Calculated properties

When MnRuRhZn (#216) is calculated with r2SCAN, the Re(ε) at 633 nm is -3.7 and the imaginary part of the relative permittivity at 633 nm is 26.

We ran r2SCAN on Pd₆AlTe (#123) and found that its Re(ε) at 633 nm is -4.0 and its imaginary part of the relative permittivity at 633 nm is 32.